Simulation summary

rev-vdW-DF2 gives solid Fe(C16H28P)2 (C16H28P has SMILES CCCc1[p-]c(CCC)c(CCC)c1CCC) (ordered model of a disordered molecular solid, P21/c symmetry, primitive-cell Z = 4) a mean bond length ⟨d(Fe–P)⟩ of 2.297 Å, a mean bond length ⟨d(Fe–C)⟩ of 2.070 Å, an intermolecular d_min(H···H) of 2.11 Å, a minimum intermolecular C–H distance of 2.79 Å and a minimum intermolecular P–H distance of 3.02 Å.